DFT results

At the r2SCAN+D3(BJ) level, SnTe<sub>2</sub> (R-3m) shows an energy of formation of -0.14 eV per atom.

According to PBEsol+D3(BJ), AsF<sub>2</sub>N (Cmc2<sub>1</sub>) has a shear modulus (Hill average) of 16.27 GPa, a Young's modulus (Hill average) of 40.85 GPa and a Poisson's ratio (Hill average) of 0.255.

According to HSE06+D3(BJ), a sheet of LaSTe<sub>2</sub> (Cmcm) (1 layer thick) (remark: doubtful) has a work function of 4.92 eV.

At the r²SCAN level, a neutral vacancy on the Ga sublattice (V<sub>Ga</sub>) (next to 4 Sb) in Ga<sub>2</sub>In<sub>3</sub>P<sub>2</sub>Sb<sub>3</sub> (Cm) (30-atom simulation cell) shows a mean outward shift of the defect site's first shell of neighbours of -0.320 Å and a largest shift of a host atom of 0.435 Å.

At the PBEsol level, a (0 1 0) slab of Cd<sub>3</sub>S<sub>2</sub>Se (Cc) (film thickness 7.3 Å) shows a calculated band gap of 1.47 eV.

According to HSE06, beta-N<sub>4</sub>Sn<sub>3</sub> has a mean electron mass of 0.15 electron masses.

According to r²SCAN, Ga<sub>2</sub>Hf (Cmmm) has a density of states within about 0.2 eV of the Fermi level of 0.287 states/eV per atom.

At the MS-PBEl level, Sn substituting for Ti in TiS (P63/mmc) (1 in 18) shows a density of states within about 0.4 eV of the Fermi level of 0.635 states/eV per atom.

At the r2SCAN+SOC level, the neutral H interstitial (H<sub>i</sub>) in NbV<sub>2</sub> (Fd-3m) (24-atom simulation cell) shows a density of states within about 0.4 eV of the Fermi level of 1.169 states/eV per atom.

At the SG4 level, Sb<sub>3</sub>TeY<sub>4</sub> (Cmmm) (remark: doubtful: it includes the strain energy of another functional's geometry) shows an energy of formation of -1.26 eV per atom.

At the r²SCAN level, Ni substituting for Pt in Ta4Pt (I4/m) (1 in 5) shows a lattice constant a of 7.128 Å, a lattice constant c of 3.394 Å, a mean distance from the doped site to its 14 nearest neighbours of 2.989 Å and a change in volume per atom of -0.719 %.

At the PBEsol level, Co<sub>5</sub>CuNi (R3m) shows a net moment of 1.25 μB per atom.